Computed values

Cr4 Nb1 Sn1 (F-43m, no. 216); r2SCAN; dip position in the reflection spectrum: 440 nm; R at the reflectance dip: 56 %
Cu1 La2 S6 Sb1 (P21/c, no. 14); HSE06; calculated bandgap: 0.36 eV
O4 Pa1 V1 (Cmmm, no. 65); r²SCAN shifted to the HSE06 gap; RI (long-wavelength limit): 2.14; high-frequency relative permittivity: 4.59; optical constant n at 589 nm: 2.21; long-wavelength birefringence: 0.027; double refraction for 589 nm light: 0.020; direct-transition absorption onset at α = 1 × 10⁴ cm⁻¹: 2.87 eV
Cr1 Ni1 Pt14 (P4/mmm, no. 123); r2SCAN; Cr 3d orbital occupancy per atom: 4.9; normalized first moment of the occupied Cr 3d projected density of states about E_F: -2.23 eV; Ni 3d orbital occupancy per atom: 8.7; normalized first moment of the occupied Ni 3d projected density of states about E_F: -2.09 eV; Pt 5d orbital occupancy per atom: 8.9; normalized first moment of the occupied Pt 5d projected density of states about E_F: -3.49 eV
Cl6 Ga1 Li1 Zr1 (P-31c, no. 163); r²SCAN+rVV10; heat of formation: -1.86 eV/atom
As4 Hf1 Ni3 Pd1 Ti1 Zr1 (Pm, no. 6); r2SCAN; minimum Ni–As interatomic distance: 2.34 Å; minimum Pd–As interatomic distance: 2.49 Å; minimum Ti–As interatomic distance: 2.51 Å; minimum Zr–As interatomic distance: 2.72 Å; minimum Hf–As interatomic distance: 2.77 Å
Bi4 Pd1 Pt1 (P21/c, no. 14); r²SCAN+rVV10; Fermi-level density of states g(E_F) in the presence of SOC: 0.28 per eV per atom
Ba3 In2 Mo1 O9 (P-3m1, no. 164); r2SCAN; density of states effective mass for electrons: 8.9 m_e; conduction-band effective DOS at 300 K: 6.7e+20 per cm³; energy of the next conduction band above the lowest one: 0.08 eV; effective mass (holes): 2.9 m_e; effective hole mass for density of states calculations: 6.5 m_e; valence band effective density of states N_v at 300 K: 4.1e+20 per cm³